Computed values

With PBEsol, we obtain for CaFeOTe in No. 11 an aggregate shear-wave velocity VS of 2.387 km s⁻¹ and a θD^el of 295.0 K.

With HSE06, we obtain for PtIn2 in No. 225 (+1.5% shear deformation between [110] and [001]) (remark: without LO-TO splitting) a maximum zone-center phonon frequency (no LO-TO splitting) of 139 cm^-1.

With WC, we obtain for Sr2YScPt4Zn2 in C222 a calculated bandgap energy of 0.0 eV.

Calculations on VWRhNi in No. 47 (in the VWRhPt lattice) with mBEEF yield a total magnetic moment per atom of 0.0 μB/atom.

With r²SCAN, we obtain for Zn4SnSiO8 in F-43m (remark: doubtful) a hole effective mass (harmonic mean over directions) of 2.371 m_0.

With r²SCAN, we obtain for SrLaAgS3 in No. 12 an average high-frequency dielectric constant of 5.941 and a polarization-averaged long-wavelength refractive index of 2.438.

Calculations on CoNi2Al in R-3m (on the lattice of CoNi2Cu) with PBEsol yield a density of states N(E) averaged over approximately EF ± 0.2 eV of 0.914 states/eV per atom, an average vF of 3.055 10⁵ m/s, an electron spin polarization in an energy window around EF of -43.80 % and a maximum local spin moment of 1.598 Bohr magnetons.

With rMS-RPBEl, we obtain for Ga4N3As in No. 25 (remark: doubtful: it includes the strain energy of another functional's geometry) a formation energy per atom of -0.1 eV per atom.